Calculated properties

Experimentally, ZnTiO3 (R-3) has a formation enthalpy of -309.1 kcal/mol (298 K). When ZnTiO3 [Cmc21] is calculated with r2SCAN+rVV10, the formation energy per atom is -2.65 eV per atom.
We ran MS1 on CuSiP2 [I-42d] and found that its formation energy per atom is -0.09 eV per atom.
We ran rVV10 on Ti2VC3 [I4/mmm] (remark: doubtful: it includes the strain energy of another functional's geometry) and found that its formation energy per atom is -0.71 eV per atom.
Experimentally, TiS2 (P-3m1) has a formation enthalpy of -97.3 kcal/mol (α, 298 K). When 1T-TiS2 is calculated with PET-MAD-S 1.6 (machine-learned potential) (remark: doubtful: it includes the strain energy of another functional's geometry), the formation energy per atom is -1.54 eV per atom.
When MgPd2Ag6 [C2/m] is calculated with r2SCAN, the formation energy per atom is -0.17 eV per atom.
We ran HSE06 on PbBi2S4 [R-3m] (remark: doubtful: it includes the strain energy of another functional's geometry) and found that its formation energy per atom is -0.38 eV per atom.
When Nb3Al2C [P4132] is calculated with AM05 (remark: doubtful: it includes the strain energy of another functional's geometry), the formation energy per atom is -0.51 eV per atom.
When SrAu3Si2 [C2/m] is calculated with HSE06 (remark: doubtful: it includes the strain energy of another functional's geometry), the formation energy per atom is -0.37 eV per atom.